crystal; symmetry; method; ΔEf [eV/atom]
CsFe2P5O16; Pc; r2SCAN+U; -2.36
TlTa2S4; Imm2; DFT-r2SCAN; -1.15
Sc8Ru2Ga; Imm2; DFT-r2SCAN; -0.40
La11Co4In9; P2/m; DFT-r2SCAN; -0.46
YRh4CuGa2; P4/mmm; DFT-r2SCAN; -0.63
CdMoSbO6; P42nm; r2SCAN+U; -1.71
AgHg2InTe4; I-42m; r2SCAN+rVV10; -0.24
C16H24CdN8O8; P-1; r2SCAN+rVV10; -0.43
Sr3Re2O9; R-3m; DFT-r2SCAN; -2.50
Fe2CoPdN; P4/mmm; DFT-r2SCAN; -0.14
CaAgRuF6; P42nm; DFT-r2SCAN; -2.46
K4BaH6; Cmcm; DFT-r2SCAN; -0.35
C13H16N4O7; P-1; r2SCAN+rVV10; -0.43
CsNpTiTe5; Pmma; r2SCAN+rVV10; -1.06
PrPtGa; Pnma; DFT-r2SCAN; -1.10
SrMgZnSi2; I-4m2; DFT-r2SCAN; -0.36
Ca2Mg6Zn; C2/m; DFT-r2SCAN; -0.05
PdCu2Zn; P4/mmm; DFT-r2SCAN; -0.27
YSc2Ag; Immm; DFT-r2SCAN; -0.10
LaSi5; Immm; DFT-r2SCAN; -0.13
CsNaPuF6; P-31c; DFT-r2SCAN; -3.50
In6GaSn2; C2/m; DFT-r2SCAN; 0.07
CrNi15Zn4; P4/mmm; DFT-r2SCAN; -0.09
SrAu2P4; Fddd; DFT-r2SCAN; -0.51